DFT results

With r2SCAN, we obtain for Cu4FeS4 (I-42m) a C11 of 123 GPa, a C12 of 64.5 GPa, a C13 of 69.2 GPa, a C33 of 117 GPa, a C44 of 39.2 GPa and a C66 of 48.0 GPa.